Simulation summary

Compound & Space group & System & Functional & Remark & Magnetic moment [μB/atom] & observed \\
\hline
NiIBr & #160 & - & rev-vdW-DF2 & - & 0.67 & - \\
VO2 & - & (100) film, about 9 Å thick, with S for the outermost O & DFT-PBE & - & 0.33 & - \\
NbTaCr₂O₈ & #21 & - & DFT-r2SCAN & - & 0.50 & - \\
HfVSe4 & P2/m & - & PBE+D3(BJ) & - & 0.19 & - \\
NiPtFe₂(110) surface & #47 & 4.2-Å-thick slab & DFT-PBEsol & - & 1.78 & - \\
NiCo & #187 & - & DFT-PBEsol & - & 1.20 & Co0.5Ni0.5 (alloy, Fm-3m): saturation moment per atom 1.14 μB \\
NiTiCl6 & R3 & sheet, 1 layer & rev-vdW-DF2 & - & 0.25 & - \\
AgCo & #166 & - & DFT-PBEsol & - & 0.82 & - \\
Heusler Co₂MnSi(110) surface & #225 & 7.8-Å-thick slab & DFT-PBE & - & 1.08 & - \\
YCo2Au2As2 & Pm & - & DFT-PBE & - & 0.04 & - \\
rock-salt NiO(001) surface & - & 6.3-Å-thick slab & RPBE & not the ground state & 0.85 & - \\
CoRh(112̄0) surface & #187 & 6.5-Å-thick slab & DFT-PBEsol & - & 1.30 & - \\
SnMn₃(0001) surface & #194 & 6.5-Å-thick slab & DFT (LDA) & - & 2.59 & - \\
Al₂TiLa₃O₉ & #164 & - & DFT-PBEsol & - & 0.06 & - \\
L12 FePd₃ & - & - & DFT-r2SCAN & - & 1.10 & saturation moment per atom 1.06 μB (Cu3Au type, 300 K) \\
bcc Fe(110) surface & - & 22.0-Å-thick slab & DFT-PBE & - & 2.26 & - \\